Calculated properties

When Ti on Hf's site next to interstitial H in monoclinic HfO2 (P21/c) (net spin 0 μB at charge -1 and 1 μB at charge -2, in a metastable form at charge -1) is calculated with DD-r2SCAN (remark: one charge is never the lowest (negative U); the pair isn't bound at some charges; such values missed their lab check), the reorganisation energy λ for q = -1, starting at the q = -2 equilibrium geometry is 1.07 eV, the S (q = -1, from the q = -2 geometry) is 19, the effective phonon energy ħΩ in charge state -1, along the -1/-2 configuration coordinate is 49 meV, the reorganisation energy λ for q = -2, starting at the q = -1 equilibrium geometry is 1.13 eV, the S (q = -2, from the q = -1 geometry) is 21 and the effective phonon energy ħΩ in charge state -2, along the -1/-2 configuration coordinate is 47 meV.

When a nearest-neighbor N_i–S_C pair in 4H-SiC (on the hexagonal site of C, net spin 1 μB at charge 0 and 0 μB at charge -1, in a metastable form at charge -1) is calculated with r2SCAN (remark: one charge is never the lowest (negative U); one charge would lose its carrier to a band; such values missed their lab check), the reorganisation energy λ for q = 0, starting at the q = -1 equilibrium geometry is 0.30 eV, the S (q = 0, from the q = -1 geometry) is 5.2, the effective phonon energy ħΩ in charge state 0, along the 0/-1 configuration coordinate is 47 meV, the reorganisation energy λ for q = -1, starting at the q = 0 equilibrium geometry is 0.19 eV, the S (q = -1, from the q = 0 geometry) is 3.2 and the effective phonon energy ħΩ in charge state -1, along the 0/-1 configuration coordinate is 40 meV.

When a nearest-neighbor V_Ga–N_O pair in monoclinic Ga2O3 (on the Ga site with 4 O neighbours at a mean 1.84 Å and the O site with 3 Ga neighbours at a mean 1.87 Å, net spin 0 μB at charge -2 and 1 μB at charge -3) is calculated with HSE06 (remark: one charge is never the lowest (negative U); a lower electronic state was found; the pair isn't bound at some charges; from an extrapolated curve; such values missed their lab check), the reorganisation energy λ for q = -3, starting at the q = -2 equilibrium geometry is 3.95 eV.

We ran HISS on a nearest-neighbor V_N–As_N pair in gallium nitride GaN (net spin 0 μB at charge +1 and 1 μB at charge 0, in a metastable form at charge +1) (remark: such values missed their lab check) and found that its reorganisation energy λ for q = +1, starting at the q = 0 equilibrium geometry is 0.86 eV, its S (q = +1, from the q = 0 geometry) is 31, its effective phonon energy ħΩ in charge state +1, along the +1/0 configuration coordinate is 24 meV, its reorganisation energy λ for q = 0, starting at the q = +1 equilibrium geometry is 0.83 eV, its S (q = 0, from the q = +1 geometry) is 29 and its effective phonon energy ħΩ in charge state 0, along the +1/0 configuration coordinate is 25 meV.

We ran DD-r2SCAN on the Sn_Al defect in rhombohedral AlLaO3 (R-3c) (net spin 1 μB at charge 0 and 0 μB at charge -1) (remark: one charge is never the lowest (negative U); such values missed their lab check) and found that its reorganisation energy λ for q = 0, starting at the q = -1 equilibrium geometry is 1.52 eV, its S (q = 0, from the q = -1 geometry) is 46, its effective phonon energy ħΩ in charge state 0, along the 0/-1 configuration coordinate is 29 meV, its effective phonon energy ħΩ in charge state -1, along the 0/-1 configuration coordinate is 34 meV and its emission bandwidth at 0 K for hole capture by a center of charge -1 is 0.59 eV.

When a nearest-neighbor H_i–V_O pair in ordered Hf0.5Zr0.5O2 (Pc) (on the O site with 1 Hf + 2 Zr neighbours at a mean 2.11 Å, net spin 0 μB at charge +1 and 1 μB at charge 0) is calculated with HSE06 (remark: one charge is never the lowest (negative U); from an extrapolated curve; such values missed their lab check), the reorganisation energy λ for q = 0, starting at the q = +1 equilibrium geometry is 0.76 eV and the S (q = 0, from the q = +1 geometry) is 19.

When a nearest-neighbor O_i–Zr_Si pair in α-quartz SiO2 (net spin 1 μB at charge -1 and 0 μB at charge -2, in a metastable form at charge -1) is calculated with DD-r2SCAN (remark: such values missed their lab check), the reorganisation energy λ for q = -1, starting at the q = -2 equilibrium geometry is 2.04 eV, the S (q = -1, from the q = -2 geometry) is 54, the effective phonon energy ħΩ in charge state -1, along the -1/-2 configuration coordinate is 33 meV, the reorganisation energy λ for q = -2, starting at the q = -1 equilibrium geometry is 2.22 eV, the S (q = -2, from the q = -1 geometry) is 50 and the effective phonon energy ħΩ in charge state -2, along the -1/-2 configuration coordinate is 40 meV.

When a substitutional vanadium impurity at the Al site in alpha-Al2O3 (net spin 1 μB at charge +1 and 2 μB at charge 0) is calculated with r2SCAN (remark: such values missed their lab check), the reorganisation energy λ for q = +1, starting at the q = 0 equilibrium geometry is 1.10 eV, the S (q = +1, from the q = 0 geometry) is 13, the effective phonon energy ħΩ in charge state +1, along the +1/0 configuration coordinate is 75 meV, the reorganisation energy λ for q = 0, starting at the q = +1 equilibrium geometry is 1.19 eV, the S (q = 0, from the q = +1 geometry) is 14 and the effective phonon energy ħΩ in charge state 0, along the +1/0 configuration coordinate is 76 meV.

When S on C's site next to a vacancy of C in C (Fd-3m) (net spin 1 μB at charge -1 and 0 μB at charge -2) is calculated with HSE06 (remark: such values missed their lab check), the reorganisation energy λ for q = -1, starting at the q = -2 equilibrium geometry is 0.18 eV, the S (q = -1, from the q = -2 geometry) is 2.1, the effective phonon energy ħΩ in charge state -1, along the -1/-2 configuration coordinate is 88 meV, the reorganisation energy λ for q = -2, starting at the q = -1 equilibrium geometry is 0.18 eV, the S (q = -2, from the q = -1 geometry) is 2.1 and the effective phonon energy ħΩ in charge state -2, along the -1/-2 configuration coordinate is 88 meV.

When the Tc_Al defect in aluminum nitride AlN (net spin 4 μB at charge 0 and 5 μB at charge -1, in a metastable form at charge 0) is calculated with HSE06 (remark: such values missed their lab check), the reorganisation energy λ for q = 0, starting at the q = -1 equilibrium geometry is 0.88 eV, the S (q = 0, from the q = -1 geometry) is 20, the effective phonon energy ħΩ in charge state 0, along the 0/-1 configuration coordinate is 38 meV, the reorganisation energy λ for q = -1, starting at the q = 0 equilibrium geometry is 0.91 eV, the S (q = -1, from the q = 0 geometry) is 21 and the effective phonon energy ħΩ in charge state -1, along the 0/-1 configuration coordinate is 37 meV.

We ran r2SCAN on a vanadium interstitial defect next to substitutional Au in Si (net spin 2 μB at charge 0 and 3 μB at charge -1) (remark: such values missed their lab check) and found that its reorganisation energy λ for q = 0, starting at the q = -1 equilibrium geometry is 0.06 eV, its S (q = 0, from the q = -1 geometry) is 2.1, its effective phonon energy ħΩ in charge state 0, along the 0/-1 configuration coordinate is 29 meV, its reorganisation energy λ for q = -1, starting at the q = 0 equilibrium geometry is 0.06 eV, its S (q = -1, from the q = 0 geometry) is 2.0 and its effective phonon energy ħΩ in charge state -1, along the 0/-1 configuration coordinate is 31 meV.

When interstitial P in zinc-blende InP (F-43m) (net spin 0 μB at charge +1 and 1 μB at charge 0) is calculated with r2SCAN (remark: a lower electronic state was found; such values missed their lab check), the reorganisation energy λ for q = +1, starting at the q = 0 equilibrium geometry is 0.74 eV.